At the harmonic transition-state theory on r2SCAN+rVV10//rev-vdW-DF2 level, the dissociation of adsorbed C2 into 2 C adatoms on Si-terminated Mo₃Si(110) (remark: the same calculation in rev-vdW-DF2 missed its lab check on barriers) shows a log10 of the rate constant of the forward reaction in s⁻¹ at 200 °C of -6.5, a log10 of the rate constant of the forward reaction in s⁻¹ at 300 °C of -3.1, a log10 of the rate constant of the forward reaction in s⁻¹ at 400 °C of -0.7 and a common logarithm of the rate constant of the back reaction in s⁻¹ per site, at 300 °C and unit coverages of 10.2.

At the harmonic transition-state theory on RPBE//rev-vdW-DF2 level, the reaction Ir(chd)* → Ir(cyclo[CH2CHCHCHCHCH])* + H* on Ir(111) (chd: 1,3-cyclohexadiene) shows a log10 of the rate constant of the forward reaction in s⁻¹ at 200 °C of 4.9, a log10 of the rate constant of the forward reaction in s⁻¹ at 300 °C of 6.2, a log10 of the rate constant of the forward reaction in s⁻¹ at 400 °C of 7.2 and a common logarithm of the rate constant of the back reaction in s⁻¹ per site, at 300 °C and unit coverages of 5.6.

According to harmonic transition-state theory on rev-vdW-DF2, dissociation of adsorbed CH₃O into HCHO* and H* on Al-terminated Al₃Ta(110) (remark: this method missed its lab check on barriers) has a log10 of the rate constant of the forward reaction in s⁻¹ at 200 °C of -6.5, a log10 of the rate constant of the forward reaction in s⁻¹ at 300 °C of -3.3, a log10 of the rate constant of the forward reaction in s⁻¹ at 400 °C of -1.0 and a common logarithm of the rate constant of the back reaction in s⁻¹ per site, at 300 °C and unit coverages of 7.3.

At the harmonic transition-state theory on optB88-vdW//rev-vdW-DF2 level, the reaction Al(CH3CH(CH2)CH3)3* + Ti(N(CH3)2)2Cl2* → Al(CH3CH(CH2)CH3)3Cl* + Ti(N(CH3)2)2Cl* on Al-terminated γ-TiAl(110) (remark: the same calculation in rev-vdW-DF2 missed its lab check on barriers) shows a lg(kf/s⁻¹) at 200 °C, site-normalised, unit coverages of 11.1, a lg(kf/s⁻¹) at 300 °C, site-normalised, unit coverages of 11.7, a lg(kf/s⁻¹) at 400 °C, site-normalised, unit coverages of 12.1 and a common logarithm of the rate constant of the back reaction in s⁻¹ per site, at 300 °C and unit coverages of 8.1.

According to harmonic transition-state theory on optB88-vdW//rev-vdW-DF2, the elementary step SiBrI₂* + * → SiI₂* + Br* on C54-TiSi₂(111) with Si termination (remark: the same calculation in rev-vdW-DF2 missed its lab check on barriers) has a log10 of the rate constant of the forward reaction in s⁻¹ at 200 °C of 10.9, a log10 of the rate constant of the forward reaction in s⁻¹ at 300 °C of 11.2, a log10 of the rate constant of the forward reaction in s⁻¹ at 400 °C of 11.4 and a common logarithm of the rate constant of the back reaction in s⁻¹ per site, at 300 °C and unit coverages of 10.8.

At the harmonic transition-state theory on r2SCAN+rVV10//rev-vdW-DF2 level, the surface step CH₂C(C)C(C)CH₂O* + O* → CH₂C(C)C(C)CHO* + OH* on the (0001) face of ruthenium (remark: the same calculation in rev-vdW-DF2 missed its lab check on barriers) shows a lg(kf/s⁻¹) at 200 °C, site-normalised, unit coverages of -6.6, a lg(kf/s⁻¹) at 300 °C, site-normalised, unit coverages of -3.1, a lg(kf/s⁻¹) at 400 °C, site-normalised, unit coverages of -0.6 and a common logarithm of the rate constant of the back reaction in s⁻¹ per site, at 300 °C and unit coverages of -0.3.

At the harmonic transition-state theory on rev-vdW-DF2 level, the reaction Ta((CH3)3CN)(CH3NCH2)(N(CH3)2)2* → Ta((CH3)3CN)(N(CH3)2)2* + CH3NCH2* on Si-terminated TaSi2(10-12) (remark: this method missed its lab check on barriers) shows a log10 of the rate constant of the forward reaction in s⁻¹ at 200 °C of 4.3, a log10 of the rate constant of the forward reaction in s⁻¹ at 300 °C of 5.7, a log10 of the rate constant of the forward reaction in s⁻¹ at 400 °C of 6.8 and a common logarithm of the rate constant of the back reaction in s⁻¹ per site, at 300 °C and unit coverages of -4.3.

According to harmonic transition-state theory on r2SCAN+rVV10//rev-vdW-DF2, dissociation of adsorbed NH₃ into NH₂* and H* on Si-terminated CoSi₂(111) (remark: the same calculation in rev-vdW-DF2 missed its lab check on barriers; a stray imaginary mode, so a lower structure may lie near) has a log10 of the rate constant of the forward reaction in s⁻¹ at 200 °C of 4.7, a log10 of the rate constant of the forward reaction in s⁻¹ at 300 °C of 6.2, a log10 of the rate constant of the forward reaction in s⁻¹ at 400 °C of 7.3, a common logarithm of the rate constant of the back reaction in s⁻¹ per site, at 300 °C and unit coverages of 1.9 and a log10 of the reaction probability per incident gas molecule at 300 °C of -0.7.